DFT results

A Zn atom (bonded to 5 O at 2.00 to 2.27 Å) in InGaZnO4 quenched into the amorphous state at 3 K ps⁻¹ (pristine structure from quench run 4) was studied in HSE06 on r²SCAN geometries (remark: such values missed their lab check; a learned potential made the glass), where its quadrupole coupling C_Q of ⁶⁷Zn equals -20.8 MHz.